First-principles data

crystal & space group & system & theory & result \\
\hline
9R elemental lithium & - & uniaxial [0001] strain of -1% & BLYP & DOS within ~0.2 eV of EF 0.490 states/eV per atom; ⟨vF⟩ 7.625 10⁵ m/s; E_strained − E_unstrained 0.240 meV atom⁻¹; tension-positive uniaxial stress -0.274 GPa \\
ordered Cd₀.₅Zn₀.₅ & P6̄m2 & - & r²SCAN & DOS within ~0.2 eV of EF 0.248 states/eV per atom; ⟨vF⟩ 12.81 10⁵ m/s \\
KLaPt2Sb2 & Pmm2 & -0.5% biaxial strain in the (001) plane & vdW-DF-cx & DOS within ~0.2 eV of EF 0.558 states/eV per atom \\
TeN₂ & P6₃/mmc & lattice parameters set to WN₂ values & GGA-PBEsol & DOS within ~0.2 eV of EF 0.285 states/eV per atom \\
TiZr₂NbSi₄ & Pmmm & - & LDA & DOS within ~0.2 eV of EF 0.531 states/eV per atom \\
VGe₃ & Pm3̄n & - & GGA-PBE & DOS within ~0.2 eV of EF 0.563 states/eV per atom; DOS spin polarization near EF -18.78 %; largest atomic spin magnetic moment 1.562 μ_B \\
CoNi₂Si₆ & P3̄m1 & (0001) in-plane biaxial strain of -1.5% & GGA-PBEsol & DOS within ~0.2 eV of EF 0.147 states/eV per atom; E_strained − E_unstrained 6.655 meV atom⁻¹; average of the two in-plane principal stresses (tension taken as positive) -6.124 GPa \\
W₂CrN₃ & P6̄m2 & under 4 GPa & LAK & DOS within ~0.2 eV of EF 0.672 states/eV per atom \\